## tetragonal Ti₂TaZn [P4/mmm]
DFT-PBEsol results
E_form: -0.08 eV atom⁻¹

## cubic AgInSn [F4̄3m]
r2SCAN-L results
E_form: 0.04 eV atom⁻¹

## hexagonal Sc₃PtZn₃Si₂ [P6̄2m]
DFT (LDA) results
remark: doubtful: it includes the strain energy of another functional's geometry
E_form: -0.79 eV atom⁻¹

## AsS2 [P21]
r2SCAN+rVV10 results
E_form: -0.20 eV atom⁻¹

## Ba2Sc2O2Te3 [C2/m]
DFT-PBEsol results
E_form: -2.22 eV atom⁻¹

## tetragonal WPd₄ [I4/m]
hybrid DFT (HSE06) results
remark: doubtful: it includes the strain energy of another functional's geometry
E_form: -0.14 eV atom⁻¹

## tetragonal Pt₈Cu [I4/mmm]
DFT (r2SCAN) results
E_form: -0.06 eV atom⁻¹

## monoclinic Sc₂Ge₂Se₅ [Cm]
DFT (r2SCAN) results
E_form: -1.12 eV atom⁻¹